Computed values

Compound  Space group  Functional  Visible light transmittance of a 10 nm film [%]
lutetium scandium oxide (LuScO₂)  No. 166  DFT-r2SCAN  56